Calculated properties

shorted Hf₀.₅Zr₀.₅O₂ FeCAP (Pca21 phase, (001) orientation) with RuAl(110) on both sides, 8 cation planes thick, ordered alloy, CsCl-type RuAl strained to fit the film, abrupt single-domain model, polarization counted from cubic fluorite, with 1 O added for each outermost cation at its top interface, at the top electrode by RPBE on r2SCAN+rVV10 geometries (remark: the same calculation in r2SCAN+rVV10 missed its lab check; an electrode reconstructed; includes any change in the interface's bonding) → change in the interfacial barrier EC − EF on ferroelectric switching (P away from minus toward the electrode) 0.11 eV
thermal ALD of nickel on a Ni(111) surface from Ni(iPr-dad)2 (iPr-dad = 1,4-diisopropyl-1,4-diazabutadiene) followed by O₃, doses: 10 Pa for 2 s then 100 Pa for 10 s, with 5 s purges, iPr-dad: 1,4-diisopropyl-1,4-diazabutadiene by a mean-field microkinetic model on rev-vdW-DF2 (worse than guessing on published processes) (remark: this model missed its lab check; the growth of metal is probably false, as such processes give oxides; may miss an oxide, with no Hubbard U; the model has no sink for the precursor's carbon, so any that stays limits growth; no sign that the precursor is stable; saturation is unsure, as dense layers rebuild the surface; rests on which adsorbates are assumed to crowd each other; the precursor may go on decomposing, so the real window may end far lower; the film may be impure) → upper temperature limit of the ALD window (scanned from 50 to 400 °C) 400 °C
Mn at the Σ = 9 (114)[1-10] symmetric tilt grain boundary in fcc Rh, substituting for Rh, 3.26 solute atoms per nm² by r2SCAN + Landauer transport (remark: this method missed its lab check on pure metals' clean boundaries; what a magnetic solute adds depends strongly on the functional; may not be converged) → specific resistance, ↑ spin channel only 1.12 fΩ m², spin-down specific resistance 1.17 fΩ m²
amorphous indium gallium zinc oxide with an atomic ratio of In:Ga:Zn = 1:3:6, Zn atom (bonded to 4 O; to 5 O without the defect; 2.35 Å from the defect) at an O vacancy holding one H (charge +1; as H on metal; the missing O was bonded to 2 Ga and 2 Zn; nearest metals Zn at 1.8 Å, Ga at 1.9 Å, Ga at 2.4 Å, Zn at 2.4 Å and Ga at 3.5 Å) by HSE06 on r2SCAN geometries (remark: such values missed their lab check; a learned potential made the glass) → ⁶⁷Zn NMR quadrupolar coupling parameter C_Q -22.9 MHz